Simulation summary

| Compound | Space group | Functional | Result |
|---|---|---|---|
| TmCr₂Si₂ | I4/mmm, #139 | r²SCAN | net non-4f magnetic moment 0.00 μB per formula unit |
| Dy₂Cu(SO₄)₂(TeO₃)₂ | P-1, #2 | r2SCAN+U | net non-4f magnetic moment 0.00 μB per formula unit |
| Ba₂Sm₂Fe₄O₁₁ | Cmmm, #65 | r2SCAN+U | net non-4f magnetic moment 0.00 μB per formula unit |
| Nd2Co15Ga2 | R-3m | r²SCAN | net non-4f magnetic moment 23.85 μB per formula unit; magnetization excluding 4f moments 1.11 T; Fermi-level spin polarization in percent (4f moments excluded) -51 |
| C15 DyMn₂ | - | r²SCAN | net non-4f magnetic moment 0.00 μB per formula unit |
| HoFeGe₂ | P2₁/m, #11 | r²SCAN | net non-4f magnetic moment 0.00 μB per formula unit |
| Ho₂Cr₂C₃ | C2/m, #12 | r²SCAN | net non-4f magnetic moment 0.00 μB per formula unit |
| TbNi(SO4)(OH)3 | Pnma | r2SCAN+U | net non-4f magnetic moment 0.00 μB per formula unit |
| LiPm₂IrO₆ | P2₁/c, #14 | r²SCAN | net non-4f magnetic moment 0.00 μB per formula unit |
| Na2TbPuTe4 | P2/m | r2SCAN+rVV10 | net non-4f magnetic moment 0.00 μB per formula unit |
| ErFe₂B₂ | I4/mmm, #139 | r²SCAN | net non-4f magnetic moment 3.22 μB per formula unit; magnetization excluding 4f moments 0.66 T; Fermi-level spin polarization in percent (4f moments excluded) 29 |
| TmCo3B2 | P6/mmm | r²SCAN | net non-4f magnetic moment 0.27 μB per formula unit; magnetization excluding 4f moments 0.050 T; Fermi-level spin polarization in percent (4f moments excluded) -5 |